Q: What does DFT-HSE06 give for a germanium dopant on a boron site (GeB) in potassium metaborate (space group R-3c) (1/12 substitution)?
A: The unit cell dimension a is 12.90 Å, the length of lattice vector c is 7.539 Å, the average distance from the impurity site to the 3 nearest atoms is 1.768 Å and the change in cell volume per atom is 2.806 %.